Simulation summary

Formula; Space group; System; Functional; Remark; Formation energy [eV]
SrMnO3; I4/mcm; neutral Mn vacancy, 40-atom cell, from the pure elements; GGA-PBEsol; doubtful; 7.43
tetragonal TiVCu3In3; P4mm, no. 99; neutral vacancy on the vanadium sublattice, 32-atom supercell, elemental reference states; GGA-PBEsol; -; -0.58
Sb2STe2; -; neutral Sb vacancy (6-fold site) in a sheet, 35-atom cell, from the pure elements; GGA-PBEsol; -; 1.60
LaNbO4; I41/a; neutral O vacancy, 24-atom cell, from the pure elements; DFT-LDA; doubtful: it includes the strain energy of another functional's geometry; 6.58
tetragonal Ba2ZrSnO6; P4/mmm, no. 123; neutral native Zr interstitial, 30-atom supercell, elemental reference states; r2SCAN meta-GGA; doubtful; 5.13
TiOsP; P31m; neutral P vacancy (next to 6 Os and 3 Ti), 27-atom cell, from the pure elements; GGA-PBEsol; -; 1.86
monoclinic Te; C2, no. 5; neutral vacancy (site 2 of 2), referenced to the elemental phases, 24 atoms per supercell, biaxial ε∥ = -2% in (11-20); PBE+D3(BJ); -; 0.96
cubic LiIn; Pm-3m, no. 221; neutral antisite In on the Li sublattice, In-rich environment, 32 atoms per supercell; GGA-PBEsol; doubtful: it includes the strain energy of another functional's geometry; 0.34
orthorhombic Hf3TiN4; Pmm2, no. 25; neutral vacancy on the Hf sublattice (site 1 of 3), 32-atom supercell, elemental reference states; SevenNet-0 (machine-learned potential); -; 3.68
hexagonal TaNbC2; P-6m2, no. 187; neutral vacancy on the Nb sublattice, 32-atom supercell, elemental reference states; MACE-MPA-0 (machine-learned potential); -; 4.36
Hf2ZrSeS5; -; neutral Hf-on-Zr antisite in a sheet, 36-atom cell, from the pure elements; PET-OMAD-S (machine-learned potential); -; -0.04
monoclinic Ti2NbTa2C5; Cm, no. 8; neutral vacancy on the Ti sublattice (site 2 of 2), 30-atom supercell, elemental reference states; PET-OMAD-S (machine-learned potential); -; 6.37